Computed values

| Compound | System | Functional | Result |
|---|---|---|---|
| bare Mo(110) slab | Ti atom (bonded to 4 F, and to Mo of the surface) of intact adsorbed TiF4, at a coverage of 0.89/nm² | r²SCAN on r²SCAN+rVV10 geometries | initial-state Bader charge of Ti (no core hole) 1.89 e; Bader charge on core-ionised Ti, counting the hole's positive charge 1.52 e; change in adsorbate Bader electron population from the ground state to the core-hole state (overestimates electron transfer) 1.23 |
| bare TiN(100) | surface Ti atom (bonded to 5 N, and to N of the adsorbate; 0.1 Å below the adsorbate-free surface's top heavy atom) beside intact adsorbed MeNH2, coverage 0.86 per nm² | r²SCAN on r²SCAN+rVV10 geometries | initial-state Bader charge of Ti (no core hole) 1.87 e; Bader charge on core-ionised Ti, counting the hole's positive charge 1.49 e |